AuScBaS₃ (#63), neutral vacancy on the sulfur sublattice (VS) (3-fold site), 36-atom host supercell, chemical potentials taken from the elemental phases / PET-OMAD-S+D3(BJ) (machine-learned potential) / formation enthalpy: 2.38 eV
HfScP₂ (#141), (110) slab, film thickness 7.4 Å / HSE06 / WF: 3.90 eV
In₁₁Ti₅ (#99), mercury at the indium position (HgIn) (site 1 of 7), on 1 of 22 sublattice sites / LDA (remark: doubtful: it includes the strain energy of another functional's geometry) / substitution energy E_sub: 0.05 eV
PdNa₂Se₂ (#36), (100) slab, film thickness 3.7 Å / LDA (remark: doubtful: it includes the strain energy of another functional's geometry) / surface energy γ: 0.70 J/m^2
Bi₂Pt₃Se₂ (#199), tellurium at the selenium position (TeSe), on 1 of 8 sublattice sites / HISS / N(E) within ~0.4 eV of EF: 0.188 states/eV per atom
ordered CoSe₀.₇₅S₁.₂₅ (#146) / SevenNet-0 (machine-learned potential) / mean atomic volume: 14.8 Å^3/atom
RhV₇ (#229), neutral vacancy on the vanadium sublattice (v_V) (next to 2 Rh and 6 V), Rh-rich environment, 32 atoms per supercell / r2SCAN / formation enthalpy: 2.77 eV
LaFI₂ (#194), two-dimensional (2D) nanosheet, 2L / rev-vdW-DF2 / EA: 3.99 eV